Within r²SCAN+U, Cs3Ag2PuCl9 (space group P-3m1) is found to have a magnetisation μ$_{0M}$ of 0.10 T and a P(E$_F$) of 90 %.
Within r2SCAN, monoclinic K$_3$ReCl$_2$F$_6$ (space group C2/m, No. 12) is found to have a magnetisation μ$_{0M}$ of 0.097 T.